## B4P3Sb in #38, neutral missing phosphorus atom (site 1 of 2), 64-atom cell
PBEsol results
remark: doubtful
net magnetic moment of the simulation cell (spin only): 0.451 μ_B
largest on-site spin moment: 0.060 μ_B

## ZnIn2SiO6 in R-3
r2SCAN results
a-axis length: 5.271 Å
unit-cell edge length c: 12.97 Å

## PtPd2Ni4 in R3m, (11-20) surface, 4.0 Å film
MACE-MPA-0 (machine-learned potential) results
surface energy σ: 1.8 J/m2

## In2PSb in C2, (100) surface, 4.4 Å film
r2SCAN results
conduction band minimum below the vacuum level: 3.6 eV

## CrTeBr in #2
PBEsol+DMFT results
largest long-lived d-shell local moment in the paramagnetic state: 3.586 μ_B
largest instantaneous d-shell magnetic moment: 3.766 μ_B

## Ti2Ni in #63, (110) slab, 8.5 Å film
HSE06 results
remark: doubtful: it includes the strain energy of another functional's geometry
surface energy σ: 2.3 J/m2

## Pb5CdSe3Te3 in #1, neutral selenium-on-tellurium antisite defect (next to 1 Cd and 5 Pb), 24-atom cell
HSE06 results
calculated largest spacing between adjacent energy levels near the Fermi level: 1.057 eV
calculated HOMO-LUMO gap: 1.057 eV

## ZrNi3Si2 in P6/mmm, Mo substituting for Zr, 1 in 6
PBEsol results
D(E) averaged from about 0.4 eV below to about 0.4 eV above EF: 0.763 states/eV per atom
net magnetic moment of the simulation cell (spin only): 0.001 μ_B
largest on-site spin moment: 0.000 μ_B